PBEsol predicts that Ce-substituted Hf$_{0.5}$Zr$_{0.5}$O$_{2}$ with the tetragonal P42/nmc structure and an Ce cation fraction of 6.25% (on a (001) polar-phase template at -1% epitaxial strain, in its own energetically favored orientation, one Hf$_{15}$Zr$_{15}$Ce$_{2}$O$_{64}$ quasirandom configuration) (remark: not checked against measurements) has a shortest pseudocubic lattice parameter of 5.011 angstrom, a middle pseudocubic lattice parameter of 5.098 angstrom and a longest pseudocubic lattice constant of 5.208 angstrom.